* BiSeI [Pnma], (010) surface, 8.4 Å film: DFT-r2SCAN IP 6.1 eV [lab value: BiSeI (Pnma): ionisation energy 6.3 eV (approximate; BiOI contamination observed on sample surface)]